Computed values

* (Ta, Li) co-doped anatase TiO2 (3 Ta_Ti + 1 Li_Ti in 16 f.u.), stress-free Pmm2 phase, lowest-energy configuration sampled: HSE06 on r²SCAN+rVV10 geometries (remark: not checked against measurements) computed VBM–CBM gap 3.67 eV
* hydroxylated α-Al2O3(0001) substrate with 5.1 × 10¹⁴ terminal and 5.1 × 10¹⁴ bridging OH groups per cm², surface O atom (bonded to 3 Al; 2.3 Å below the adsorbate-free surface's top heavy atom) beside the adsorbed product of the step O-H* + ZrCp(NMe2)3 → O-Zr(C5H5)(NMe2)2* + HNMe2, θ = 0.73 nm⁻²: r²SCAN ΔSCF on r²SCAN+rVV10 geometries (remark: its lab check passed, but had no case like this; the product may have lower forms) binding energy E_b of the oxygen 1s level with respect to the vacuum level of the surface without adsorbates (calibrated to one measured line) 536.15 eV, binding energy offset of the oxygen 1s photoemission peak from the substrate's own peak -0.37 eV, initial-state term of ΔE_B(O 1s) relative to the substrate line -0.55 eV, final-state relaxation term in BE(O 1s) − BE(substrate O 1s) 0.18 eV